When the GeSiO4(010) surface (Cmmm) (slab thickness = 6.1 Å) is calculated with PBE+D3(BJ), the electron affinity is 5.38 eV.